Simulation summary

DFT (PBEsol) gives WRu2Ni [P4/mmm] (+2% [001] uniaxial strain) a DOS within ~0.2 eV of EF of 0.629 states/eV per atom, an average electron speed at the Fermi level of 4.355 10⁵ m/s, a strain energy per atom of 4.235 meV atom⁻¹ and an axial stress under uniaxial loading (tensile positive) of 5.351 GPa.

AM05 predicts that α-ThSi2-type LaSi2 [I41/amd] has a DOS within ~0.2 eV of EF of 0.459 states/eV per atom.

optB88-vdW predicts that SrCu2SiAs [I4mm] has a DOS within ~0.2 eV of EF of 0.238 states/eV per atom.

hybrid DFT (HSE06) gives Fe4Al3Ge [P4/mmm] (remark: doubtful: it relaxed to a cell whose proportions differ from the given one's by over 8%) a DOS within ~0.2 eV of EF of 0.227 states/eV per atom, a spin polarisation near the Fermi level of -25.32 % and a largest atomic spin magnetic moment of 2.966 μ_B.

TM predicts that Pt2Si (diplatinum silicide) [Fm-3m] has a DOS within ~0.2 eV of EF of 0.566 states/eV per atom and an average electron speed at the Fermi level of 4.997 10⁵ m/s.

DFT (PBEsol) predicts that Li2VI3F [Immm] has a DOS within ~0.2 eV of EF of 0.342 states/eV per atom, a spin polarisation near the Fermi level of 100 % and a largest atomic spin magnetic moment of 2.203 μ_B.

DFT (LDA) gives ZrV2C2 [Immm] a DOS within ~0.2 eV of EF of 0.362 states/eV per atom.

v2-sregTM predicts that Ga3Al2N4P [R3m] ((10-10) in-plane biaxial strain of +0.5%) has a DOS within ~0.2 eV of EF of 0.070 states/eV per atom.

LDA (VWN) gives Zr2MoAu [Fm-3m] a DOS within ~0.2 eV of EF of 0.801 states/eV per atom and an average electron speed at the Fermi level of 3.973 10⁵ m/s.

optB88-vdW predicts that gamma-titanium aluminide (-2% [001] uniaxial strain) has a DOS within ~0.2 eV of EF of 0.913 states/eV per atom, an average electron speed at the Fermi level of 3.621 10⁵ m/s, a strain energy per atom of 2.194 meV atom⁻¹ and an axial stress under uniaxial loading (tensile positive) of -2.011 GPa.

TM predicts that CaNi2Cd [R-3m] has a DOS within ~0.2 eV of EF of 0.516 states/eV per atom and an average electron speed at the Fermi level of 4.939 10⁵ m/s.

DFT (PBEsol) predicts that Nb3Rh [Fm-3m] has a DOS within ~0.2 eV of EF of 0.655 states/eV per atom, an average electron speed at the Fermi level of 3.765 10⁵ m/s, a Drude plasma energy ħω_p averaged over directions of 4.457 eV and a ⟨ρλ⟩ (orientational average) of 12.18 10⁻¹⁶ Ω m².

DFT (LDA) predicts that VPt5 [Cmmm] (with the lattice vectors of TiPt5) has a DOS within ~0.2 eV of EF of 1.219 states/eV per atom, a spin polarisation near the Fermi level of 15.30 % and a largest atomic spin magnetic moment of 0.451 μ_B.

DFT (LDA) predicts that Y4Au3Li [P4/mmm] has a DOS within ~0.2 eV of EF of 0.691 states/eV per atom.

BEEF-vdW gives HfNbRuZn [I4/mmm] a DOS within ~0.2 eV of EF of 0.807 states/eV per atom.

DFT (PBEsol) gives AgCu2Ti [I-4m2] a DOS within ~0.2 eV of EF of 0.828 states/eV per atom, an average electron speed at the Fermi level of 2.794 10⁵ m/s, a VRH shear modulus G of 43.16 GPa, a polycrystalline Young's modulus (Hill) of 118.0 GPa, an elastic tensor component C11 of 171.8 GPa and an elastic tensor component C12 of 132.1 GPa.